Computed values

According to DFT-r2SCAN, Ca2RuB10 (space group Pbam) has a states at the Fermi level of 0.22 per eV per atom.